DFT results

orthorhombic Sc₄GaN₅ (Immm) | PET-OMAD-S (machine-learned potential) | bulk modulus: 196 GPa
orthorhombic Cs₂SICl₃Br₂ (Fmm2) | GGA-PBEsol | average volume per atom: 32.6 Å^3/atom
trigonal RbCaSbI₆ (P312) | SG4 | bulk modulus: 7 GPa
triclinic LuMoO₄Cl (P1̄), +2% biaxial strain in the (001) plane | GGA-PBEsol | wavenumber of the lowest-lying optical phonon at the Brillouin zone centre (negative if imaginary): 57.21 cm⁻¹ | mean high-frequency relative permittivity: 3.865 | long-wavelength index of refraction (isotropic average): 1.966